Calculated properties

one-shot HSE06 on r2SCAN+rVV10 orbitals and geometries predicts that a vacuum-separated ZrO₂ (111) slab containing 5 cation planes and constructed from the non-centrosymmetric orthorhombic structure (space group Pca2_1) (P ∥ c, OH⁻(ads) on the P+ face and H⁺(ads) on the P− face, 1 of each per 46 Å² cell) (remark: not checked against measurements; sensitive to the arrangement of H; the k-mesh can miss a band edge) has a bulk-referenced electron affinity (positive polarization face) of 1.99 eV and a bulk-based EA of the negatively polarized surface of 1.61 eV.